First-principles data

According to PBEsol on HSE06 geometries, a Ge dopant on a La site (Ge_La) in hexagonal lanthanum oxide (charge 0, spin 1/2, about C3v symmetry, nucleus: La with 7 O at 2.38 to 2.76 Å, 5.22 Å from the atom with the most spin, mean of 3 alike) (remark: this charge is never the stable one; the isotropic part lacks core polarization) has an isotropic part of the ¹³⁹La hyperfine tensor of 13.5 MHz and an anisotropic HF constant b of ¹³⁹La (defined by A∥ = a + 2b) of 0.24 MHz.